Simulation summary

L12 TiRh3, substitutional Zn on the Rh site, 1/24 substitution / vdW-DF3-opt1 (remark: doubtful: it includes the strain energy of another functional's geometry) / substitution energy E_sub -0.03 eV
CsSr2Nb3O10 (space group P4/mmm), substitutional Mo on the Nb site (6-fold site), 1/6 substitution / LDA (remark: doubtful: it includes the strain energy of another functional's geometry) / substitution energy E_sub 2.38 eV
In3Se4 (space group R-3m), substitutional Sb on the In site (6-fold site), 1/12 substitution / HSE06 (remark: doubtful: it includes the strain energy of another functional's geometry) / substitution energy E_sub 1.32 eV
Hf3AlN (space group Cmcm), substitutional As on the Al site, 1/6 substitution / r2SCAN / substitution energy E_sub -1.20 eV
Ni3In7 (space group Im-3m), substitutional Mg on the In site (4-fold site), 1/28 substitution / r2SCAN / substitution energy E_sub 0.00 eV
cubic Sc2O3, substitutional Lu on the Sc site (site 1 of 2), 1/16 substitution / PBEsol / substitution energy E_sub 0.25 eV
Hf3Zr3Co4Si6 (space group Amm2), Fe substituting for Co (site 2 of 2), 1 in 12 / r2SCAN / substitution energy E_sub 0.62 eV
La2OS2 (space group Ibam), substitutional P on the O site, 1/6 substitution / PBEsol / substitution energy E_sub 6.53 eV
Al2AsSb (space group C2/m), Se substituting for Sb, 1 in 18 / PET-OMat-S (machine-learned potential) / substitution energy E_sub -1.07 eV
Ti4Zn (space group I4/mmm), substitutional Ta on the Ti site (next to 12 Ti), 1/20 substitution / PET-OMat-S (machine-learned potential) / substitution energy E_sub 0.21 eV
4H-Ge, substitutional Cl atom (site 2 of 2), 1/72 substitution / HSE06 (remark: doubtful: it includes the strain energy of another functional's geometry) / substitution energy E_sub 2.41 eV
Sn3Si5C3Ge5 (space group Pm), substitutional Bi on the Ge site (site 1 of 5), 1/10 substitution / r2SCAN / substitution energy E_sub 2.05 eV